Computed values

r2SCAN+rVV10//rev-vdW-DF2 gives the dissociation of adsorbed RhO2 into adsorbed RhO and O on Rh(111) (remark: the same calculation in rev-vdW-DF2 missed its lab check; the slab's lower magnetic state isn't used) a reaction barrier measured from the adsorbed reactant of 0.22 eV.